Calculated properties

At the RPBE level, platinum grain-boundary diffusion along the CSL Σ5 (210)[001] symmetric tilt boundary in face-centred cubic copper (remark: the same calculation in r2SCAN missed its lab check) shows a migration energy of the Pt–vacancy pair on Cu sites along [001] of 0.60 eV, a migration energy of the Pt–vacancy pair on Cu sites along [1-20] of 0.66 eV, an Em(Pt_i) along [001], interstitial or interstitialcy of 0.94 eV and an Em(Pt_i) along [1-20], interstitial or interstitialcy of 1.26 eV.